First-principles data

r2SCAN meta-GGA gives GaLi₄ [R3̄m] a ΔE_f of -0.2 eV/atom.

r2SCAN+rVV10 gives CuTeBr [P2₁/c] a ΔE_f of -0.3 eV/atom.

r2SCAN+rVV10 predicts that Ti₃InTe₆ [P2₁/m] has a ΔE_f of -0.7 eV/atom.

r2SCAN meta-GGA predicts that InIrRhTi [I4̄m2] has a ΔE_f of -0.7 eV/atom.

r2SCAN+rVV10 predicts that Sr3GeO [Imma] has a ΔE_f of -1.6 eV/atom.

r2SCAN+rVV10 predicts that Bi₃Sn [Pmmn] has a ΔE_f of 0.1 eV/atom.

r2SCAN meta-GGA gives IrRh₂Zr₃ [Cmmm] a ΔE_f of -0.8 eV/atom.

r2SCAN meta-GGA predicts that Y₈Sr [Fmmm] has a ΔE_f of 0.1 eV/atom.

r2SCAN meta-GGA gives Zr4CoRu3 [P4/mmm] a ΔE_f of -0.6 eV/atom.

r2SCAN meta-GGA gives NbNi12Si3 [P4/mmm] a ΔE_f of -0.4 eV/atom.

r2SCAN meta-GGA gives Pb₆Rh₃Ba [Cmcm] a ΔE_f of -0.3 eV/atom.

r2SCAN meta-GGA gives K5H3F2 [C2/m] a ΔE_f of -1.3 eV/atom.

r2SCAN meta-GGA predicts that GaBiBa₂O₆ [R3̄m] has a ΔE_f of -2.1 eV/atom.

r2SCAN meta-GGA gives RhNi₃Zr₄ [Pmm2] a ΔE_f of -0.5 eV/atom.

r2SCAN meta-GGA predicts that GaSrGe [P3m1] has a ΔE_f of -0.6 eV/atom.

r2SCAN meta-GGA predicts that Au₂Pt₇Ba₃ [R3̄m] has a ΔE_f of -0.7 eV/atom.